| crystal | symmetry | case | method | remark | result |
|---|---|---|---|---|---|
| Y5Si3 | P63/mcm | Rh substituting for Si, 1 in 12 | HSE06 | - | substitution energy 0.50 eV |
| HgCd$_{7}$S$_{6}$Te$_{2}$ | P3m1 | Cl at the S position (ClS) (site 1 of 6), 1 in every 18 substituted | rev-vdW-DF2 | doubtful: it includes the strain energy of another functional's geometry | substitution energy 0.23 eV |
| TcNa$_{2}$I$_{6}$ | R$\bar{3}$ | sheet, number of layers: 3 | rVV10 | - | cleavage energy 0.32 J/m² |
| Zn$_{3}$MgS$_{2}$Te$_{2}$ | Pm | neutral Zn vacancy (VZn) (site 2 of 3), relative to the pure elements, supercell of 32 atoms | r²SCAN | - | formation energy 2.82 eV |
| Ir$_{5}$Fe | Cm | - | MACE-MPA-0 (machine-learned potential) | - | formation energy 0.00 eV per atom |
| Ga4Al2AsSb5 | C2 | (100) surface, 12.8 Å film | LDA | - | ionization energy 4.73 eV |
| Pd12AuIn3 | P4/mmm | Pb substituting for In (site 2 of 2), 1 in 6 | r²SCAN | - | lattice constant a 4.028 Å; lattice constant c 15.74 Å; mean distance from the doped site to its 12 nearest neighbours 2.846 Å; change in volume per atom 0.714 % |
| RuFeIr4 | Pmmm | (110) surface, 4.4 Å film | PBEsol | - | magnetic moment 0.42 μB per atom |